Simulation summary

Crystal  System  Theory  Result
TS1 for Si–O bond cleavage in Si(OSiH₃)₂F-OSiH₃ (SiO₂ cluster model) by aqueous H₂PO₄⁻  3 further explicit waters, etchant at 1 mol/L, associative path; at this point: Si-O forms  ωB97M-V/SMD//B3LYP-D4  Si-O WBO (bond to leaving group) 0.75; intrinsic atomic orbital partial charge on the central silicon atom 1.95 e; q_IAO(leaving O) -1.01 e; forming-bond Si–O Wiberg index 0.18
the first transition state in the aqueous cleavage of the Si-O bond of Si(OH)F2-OSiH3 (a cluster model of SiO2) by water (helped by H2PO4⁻)  3 further explicit waters, etchant at 1 mol/L, associative path; at this point: Si-O forms  ωB97M-V/SMD//B3LYP-D4  Si-O WBO (bond to leaving group) 0.72; intrinsic atomic orbital partial charge on the central silicon atom 2.00 e; q_IAO(leaving O) -1.02 e; forming-bond Si–O Wiberg index 0.24
first intermediate in the aqueous cleavage of the Si-O bond of Si(OH)F2-OSiH3 (a cluster model of SiO2) by water (helped by H2PO4⁻)  3 further explicit waters, etchant at 1 mol/L, associative path; at this point: adduct  ωB97M-V/SMD//B3LYP-D4  Si-O WBO (bond to leaving group) 0.70; intrinsic atomic orbital partial charge on the central silicon atom 1.98 e; q_IAO(leaving O) -1.03 e
third intermediate in the aqueous cleavage of the Si-O bond of SiF2-O in the ring SiF2O(SiH2O)3 (a cluster model of SiO2) by F⁻  3 further explicit waters, etchant at 1 mol/L, associative path; at this point: adduct  ωB97M-V/SMD//B3LYP-D4  Si-O WBO (bond to leaving group) 0.32; intrinsic atomic orbital partial charge on the central silicon atom 1.94 e; q_IAO(leaving O) -0.84 e
intermediate state in Si-O bond cleavage by H₂F₃⁻(aq) in SiO₂ represented by the cluster Si(OSiH₃)(OH)₂-OSiH₃  3 further explicit waters, etchant at 1 mol/L, associative path; at this point: adduct  ωB97M-V/SMD//B3LYP-D4  Si-O WBO (bond to leaving group) 0.53; intrinsic atomic orbital partial charge on the central silicon atom 1.90 e; q_IAO(leaving O) -1.01 e; new-bond Si–F Wiberg index 0.47
the third intermediate in the aqueous cleavage of the Si-O bond of Si(OSiH3)2(OH)-OSiH3 (a cluster model of SiO2) by H3PO4 with H3O⁺  3 further explicit waters, etchant at 1 mol/L, its parts already together, associative path; at this point: adduct  ωB97M-V/SMD//B3LYP-D4  Si-O WBO (bond to leaving group) 0.33; intrinsic atomic orbital partial charge on the central silicon atom 1.89 e; q_IAO(leaving O) -0.83 e
second transition structure along the aqueous reaction pathway for F⁻-mediated Si–O scission in SiO₂ modeled as a Si(OH)F₂-OSiH₃ cluster  1 further explicit water, etchant at 1 mol/L, associative path; at this point: Si-O breaks and H transfer  ωB97M-V/SMD//B3LYP-D4  Si-O WBO (bond to leaving group) 0.12; intrinsic atomic orbital partial charge on the central silicon atom 2.09 e; q_IAO(leaving O) -1.07 e
the first intermediate in the aqueous cleavage of the Si-O bond of SiH3-OH by HF  3 further explicit waters, etchant at 1 mol/L, associative path; at this point: adduct  ωB97M-V/SMD//B3LYP-D4  Si-O WBO (bond to leaving group) 0.46; intrinsic atomic orbital partial charge on the central silicon atom 1.07 e; q_IAO(leaving O) -0.85 e; new-bond Si–F Wiberg index 0.42
intermediate in the aqueous cleavage of the Si-O bond of Si(OH)F2-OSiH3 (a cluster model of SiO2) by water (helped by F⁻)  3 further explicit waters, etchant at 1 mol/L, associative path; at this point: adduct  ωB97M-V/SMD//B3LYP-D4  Si-O WBO (bond to leaving group) 0.63; intrinsic atomic orbital partial charge on the central silicon atom 1.94 e; q_IAO(leaving O) -1.01 e
third transition state in the aqueous cleavage of the Si-O bond of SiF3-OSi(OH)3 (a cluster model of SiO2) by HF with acetic acid  3 further explicit waters, etchant at 1 mol/L, its parts already together, associative path; at this point: H transfer  ωB97M-V/SMD//B3LYP-D4  Si-O WBO (bond to leaving group) 0.43; intrinsic atomic orbital partial charge on the central silicon atom 1.99 e; q_IAO(leaving O) -0.89 e
intermediate state in Si-O bond cleavage by F⁻(aq) in SiO₂ modeled as the cluster Si(OSiH₃)₂Cl-OSiH₃  3 further explicit waters, etchant at 1 mol/L, associative path; at this point: adduct  ωB97M-V/SMD//B3LYP-D4  Si-O WBO (bond to leaving group) 0.72; intrinsic atomic orbital partial charge on the central silicon atom 1.82 e; q_IAO(leaving O) -1.01 e; new-bond Si–F Wiberg index 0.47
second transition state in the aqueous cleavage of the Si-O bond of Si(OH)3-OSiH3 (a cluster model of SiO2) by water (helped by H2PO4⁻)  3 further explicit waters, etchant at 1 mol/L, associative path; at this point: H transfer  ωB97M-V/SMD//B3LYP-D4  Si-O WBO (bond to leaving group) 0.55; intrinsic atomic orbital partial charge on the central silicon atom 1.86 e; q_IAO(leaving O) -1.02 e